First-principles data

With HSE06, we obtain for Cr in an interstitial position (Crᵢ) in cubic STO (remark: this charge state isn't settled) a distance from the Cr atom to its nearest neighbour, O (charge +5) of 1.58 Å, a distance from the Cr atom to its nearest neighbour, O (charge +4) of 1.66 Å, a distance from the Cr atom to its nearest neighbour, O (charge +3) of 1.86 Å and a distance from the Cr atom to its nearest neighbour, O (charge +2) of 1.94 Å.
Calculations on Cr in an interstitial position (Crᵢ) in alpha-aluminum oxide with r²SCAN (remark: the guest may have taken a host atom's site) yield a distance from the Cr atom to its nearest neighbour, O (charge +4) of 1.77 Å and a distance from the Cr atom to its nearest neighbour, O (charge +3) of 1.90 Å.